First-principles data

[r2SCAN with HSE06 band edges] c-zirconium(IV) nitride (I-43d, No. 220), aluminum-on-zirconium substitution, chemical potentials set by the host's decomposition products: defect formation energy at the valence band maximum (q = +1) = 2.81 eV, defect formation energy at the valence band maximum (q = -1) = 3.19 eV
[r2SCAN with HSE06 band edges] SrSc2F8 (C2/m), Zr on Sc's site, in the growth that favours it most (remark: further charges may be stable): defect formation energy at the valence band maximum (q = +1) = -6.41 eV, defect formation energy at the valence band maximum (q = 0) = 0.45 eV
[r2SCAN with HSE06 band edges] Al2Ge2O7 (C2/c, No. 15), magnesium-on-aluminum substitution, defect formation energy minimized over growth conditions: defect formation energy at the valence band maximum (q = +3) = 0.23 eV, defect formation energy at the valence band maximum (q = 0) = 2.30 eV, defect formation energy at the valence band maximum (q = -1) = 3.66 eV
[r2SCAN+rVV10 with HSE06 band edges] PdSe2 (P21/c), S on Se's site, in the growth that favours it most: defect formation energy at the valence band maximum (q = 0) = 0.09 eV